VBO4 (space group I-4); DFT-PBEsol; magnetic moment: 0.0 μ_B/atom
F31 H1 Sn8 Sr8 (space group P1); r2SCAN+rVV10; E$_{form}$: -3.3 eV per atom
ordered Cs$_{0.75}$K$_{0.25}$Na$_2$BO$_3$ (space group Pmm2); DFT (r2SCAN); bulk modulus B: 54 GPa
Ni1 Si2 Sr2 (space group P2$_1$/m); DFT (r2SCAN) (remark: the magnetic order is undecided); magnetic moment: 0.0 μ_B/atom
HfRe (space group Fd-3m), (111) surface; DFT-PBEsol; surface energy γ: 2.5 J m⁻²
Zr12SnTa2W2O36 (space group C2); DFT (r2SCAN); E$_{form}$: -3.3 eV per atom
La1 N3 O1 Th2 (space group R-3m); r2SCAN+rVV10; average volume per atom: 17 Å^3/atom
Cs2 Ge1 Se3 (space group P2$_1$/c); r2SCAN+rVV10; Wulff shape elongation: 1.02; flatness of the minimum-surface-energy crystal shape: 1.4; relative area of the most exposed facet family in the Wulff construction: 32 %; weighted surface energy of the Wulff shape: 0.22 J m⁻²; E$_{form}$ (5 nm NP): -0.968 eV per atom; equilibrium crystal shape (ECS) sphericity Ψ: 0.90
Bi1 O2 (space group Pbcn); DFT (r2SCAN); theoretical density: 9.15 g/cm³; formation energy ΔE$_{cp}$ relative to the most competing phases: 0 meV/atom; cohesion energy: 3.75 eV per atom
Al1 As1 Be1 Te1 (space group Pca2$_1$); an optimally tuned hybrid with spin-orbit coupling; computed band gap E$_g$: 2.6 eV
Ga15 O40 Pd1 Rh1 Sn7 (space group P1); r2SCANh; E$_{form}$: -1.8 eV per atom
Be8BCl3F16 (space group P6/m), (0001) surface; DFT (r2SCAN); surface energy γ: 0.0 J m⁻²
In2 O5 Sn1 (space group C2/c); hybrid DFT (HSE06); E$_{form}$: -1.6 eV per atom
Ba1 Br4 K4 Te1 (space group I4/m); hybrid DFT (HSE06); computed smallest valence-to-conduction band separation at the same k-point: 3.13 eV; computed electronic band gap E$_g$ with SOC included: 2.98 eV; theoretical density: 3.14 g/cm³; formation energy ΔE$_{cp}$ relative to the most competing phases: 46 meV/atom
Ba1 Ge4 O9 (space group P321); DFT (r2SCAN); r2SCAN electronic dielectric constant: 3.24
F7 Rh1 Sn1 (space group Pnna); DFT (r2SCAN); formation energy ΔE$_{cp}$ relative to the most competing phases: 42 meV/atom
Cr1 Ge1 S3 Se1 Tl1 (space group R-3), elements: metals; DFT (r2SCAN) (remark: relaxed again into space group P-1); energy cost of the most favourable interchange of two atoms of different species: 1.88 eV
Sn7Ge24TcTe32 (space group R3m); r2SCAN+rVV10 (remark: the magnetic order is undecided); max. atomic moment: 0.79 Bohr magnetons; μ$_{0M}$: 0.01 T; energy advantage of parallel spin alignment over the best alternative arrangement: 1 meV per magnetic atom
Al1 Gd1 Mg1 O4 (space group Pnma); hybrid DFT (HSE06); computed smallest valence-to-conduction band separation at the same k-point: 5.10 eV
Ca7 O48 Ta16 Te1 (space group I-42m); r2SCANh; magnetic moment: 0.0 μ_B/atom
K8 Mo12 O49 Zn8 (space group P1); DFT (r2SCAN); magnetic moment: 0.0 μ_B/atom
Ca1 Rh3 Te6 (space group P-31m); DFT (r2SCAN); theoretical density: 6.61 g/cm³; formation energy ΔE$_{cp}$ relative to the most competing phases: 81 meV/atom; cohesion energy: 3.87 eV per atom; N(E$_F$): 0.38 per eV per atom
Ge1 Ni8 Rh4 Sb8 Te7 (space group P3m1), (0001) facet, slab: large; the study of adsorption in BEEF-vdW (on RPBE's structures); Bayesian error estimate σ for the adsorption energy of carbon (BEEF-vdW): 0.25 eV; BEEF-vdW uncertainty in the adsorption energy of CH$_3$: 0.12 eV; standard deviation of E$_{ads}$(C) − E$_{ads}$(CH$_3$) over the BEEF-vdW ensemble: 0.22 eV
C5 Ca3 Mn2 N10 (space group C2/m); r2SCAN+rVV10 (remark: or more); electron effective mass in the heaviest direction: 50 mₑ